DFT results

[GGA-PBEsol] FeCo2Ge2 [Pmma, orthorhombic]: calculated band gap = 0.00 eV
[r2SCAN meta-GGA] LaTaGe, film with its surfaces parallel to the (100) planes, ~8 Å thick, indexed on the ordered crystal's axes, outermost La replaced by Y: calculated band gap = 0.00 eV
[GGA-PBEsol] ordered Ga0.4Al0.6Sb [Cm, monoclinic]: calculated band gap = 0.77 eV
[MS-B86bl] CsKSnF6 [C2]: calculated band gap = 6.28 eV
[LDA (VWN)] Ta3Cr [P4/mmm]: calculated band gap = 0.00 eV
[HSEsol] Hf3S4Se2 [P31m], sheet, 3 layers: calculated band gap = 1.53 eV
[HISS+SOC] RbTlAu2I4 [I222]: calculated band gap = 3.35 eV
[MS-B86bl] Hf2Ti4In3 (100) [C2/m, monoclinic], t_film = 20.7 Å: calculated band gap = 0.00 eV
[HSE06 hybrid DFT] WCoNi2 [I4/mmm, tetragonal]: calculated band gap = 0.00 eV
[HSE06 hybrid DFT] Cu4As (110) [I4/m, tetragonal], t_film = 12.3 Å: calculated band gap = 0.00 eV
[GGA-PBEsol] Ti3Fe2Pd, film with its surfaces parallel to the (110) planes, ~8 Å thick, indexed on the ordered crystal's axes, outermost Fe replaced by Mn: calculated band gap = 0.00 eV
[CAM-B3LYP] scandium(III) telluride [R-3, rhombohedral]: calculated band gap = 3.41 eV
[HSE06 hybrid DFT] Co2Hf3Si4 (110) [C2/m, monoclinic], t_film = 7.1 Å: calculated band gap = 0.00 eV
[sX-LDA] CdSb2 [P-3m1]: calculated band gap = 0.00 eV
[HSE06 hybrid DFT] BaPdTe [Fdd2, orthorhombic]: calculated band gap = 1.04 eV
[GGA-PBEsol] Ir2CoZn (110) [P4mm, tetragonal], t_film = 3.8 Å: calculated band gap = 0.00 eV
[BEEF-vdW] BaAl2Te4 (100) [P4/nbm, tetragonal], t_film = 4.2 Å: calculated band gap = 2.00 eV
[HSE03] Al2SiSe (110) [I-42d, tetragonal], t_film = 8.0 Å: calculated band gap = 1.24 eV
[r2SCAN+SOC] Au3Mg4 [Fmmm, orthorhombic]: calculated band gap = 0.00 eV
[MS1] MnIr3 [P-6m2, hexagonal]: calculated band gap = 0.00 eV
[vdW-DF2] CdHg2Zn2Se5 (100) [Imm2, orthorhombic], t_film = 8.3 Å: calculated band gap = 1.03 eV
[HSE06 hybrid DFT] CsLuTe2 (11-20) [P6_3/mmc, hexagonal], t_film = 4.4 Å: calculated band gap = 2.96 eV
[HSE06 hybrid DFT] NiCu3 (110) [P4/mmm, tetragonal], t_film = 8.8 Å: calculated band gap = 0.00 eV [observed: bulk Cu0.75Ni0.25 (alloy, Fm-3m): band gap 0 eV (metallic, no gap)]
[HSE12s] LaBiTe (100) [Pnma, orthorhombic], t_film = 4.0 Å: calculated band gap = 0.00 eV